Simulation summary

Task: estimate the ωB97M-V/SMD//B3LYP-D4 with no outer waters result for the aqueous conversion of [TiF2(OH)3(H2O)]⁻ (distorted octahedral, singlet) to [TiOF2(OH)]⁻ (tetrahedral, singlet) (H₂O(l) used to balance the equation) (remark: not checked against measurements).
Answer: standard Gibbs energy change at 25 °C -14.7 kJ/mol